Calculations on a Ga atom (neighbours O at 1.86, 1.89 and 1.92 Å; H at 1.54 Å; nearest metal Ga at 2.75 Å; 1.54 Å from the defect) at an O vacancy holding one H (charge -1; as H on metal; the missing O was bonded to 3 In and 1 Ga; nearest metals Ga at 1.9 Å, In at 2.6 Å, In at 2.7 Å, In at 3.1 Å and Ga at 3.2 Å) in a-InGaZnO$_{4}$ at a low density of 5.53 g/cm³ with r²SCAN (remark: not checked against measurements; a learned potential made the glass; metals trap two of the electrons, and in HSE06 such forms are almost never as stable as charge +1; includes a lasting rearrangement of the glass; without the cell's charged background, about 0.2 eV higher per unit of positive charge; with the core hole its sign may differ) yield an initial-state Ga 1s binding-energy shift (relative to its element's mean in the defect-free film) of 0.47 eV and an initial-state Ga 1s binding-energy shift (relative to the same atom without the defect) of 0.19 eV. Calculations on a Ga atom (bonded to 5 O; 3.77 Å from the defect) at interstitial H (charge -1; as a hydroxyl; nearest metals Ga at 2.0 Å, Ga at 2.5 Å, Ga at 2.5 Å, Ga at 3.1 Å and Ga at 3.7 Å) in Ga$_{2}$O$_{3}$ in the amorphous state with r²SCAN (remark: not checked against measurements; a learned potential made the glass; metals trap two of the electrons, and in HSE06 such forms are almost never as stable as charge +1; without the cell's charged background, about 0.2 eV higher per unit of positive charge; with the core hole its sign may differ) yield an initial-state Ga 1s binding-energy shift (relative to its element's mean in the defect-free film) of -0.19 eV and an initial-state Ga 1s binding-energy shift (relative to the same atom without the defect) of 0.05 eV.